Computed values

[GGA-PBEsol] Y₂NBi(100) slab [#129], 11.3 Å thick: average DOS within approximately ±0.2 eV of the Fermi level = 0.148 states/eV per atom
[DFT-LDA] Ca₃Ag₂ [#127]: average DOS within approximately ±0.2 eV of the Fermi level = 0.753 states/eV per atom
[r²SCAN] NiB₄(112̄0) slab [#166], 10.1 Å thick: average DOS within approximately ±0.2 eV of the Fermi level = 0.212 states/eV per atom
[HSE] GaGe₂Bi(110) slab [#122], 10.6 Å thick: average DOS within approximately ±0.2 eV of the Fermi level = 0.093 states/eV per atom
[DFT-LDA] RhZnSb(110) slab [#216], 12.8 Å thick: average DOS within approximately ±0.2 eV of the Fermi level = 0.572 states/eV per atom
[HISS] Ag₃Zn₃Ga₂ [#12]: average DOS within approximately ±0.2 eV of the Fermi level = 0.225 states/eV per atom
[GGA-PBEsol] HfMnAu₄(110) slab [#123], 9.8 Å thick: average DOS within approximately ±0.2 eV of the Fermi level = 0.523 states/eV per atom, spin polarization near EF = -8.98 %, maximum spin magnetic moment on a single atom = 4.051 Bohr magnetons
[GGA-PBEsol] Hf₂NiAsP(101̄0) slab [#194], 13.0 Å thick: average DOS within approximately ±0.2 eV of the Fermi level = 0.344 states/eV per atom
[N12] PdCuSn₂(112̄0) slab [#164], 6.1 Å thick: average DOS within approximately ±0.2 eV of the Fermi level = 0.396 states/eV per atom
[WC] AuAl(001) slab [#129], 10.5 Å thick (remark: doubtful): average DOS within approximately ±0.2 eV of the Fermi level = 0.268 states/eV per atom
[vdW-DF-cx] PtNiZn₃(001) slab [#15], 8.6 Å thick: average DOS within approximately ±0.2 eV of the Fermi level = 0.401 states/eV per atom
[r²SCAN] MnPdP [P4/nmm], (100) surface, 5.4 Å film: average DOS within approximately ±0.2 eV of the Fermi level = 0.492 states/eV per atom, spin polarization near EF = 10.17 %, maximum spin magnetic moment on a single atom = 3.914 Bohr magnetons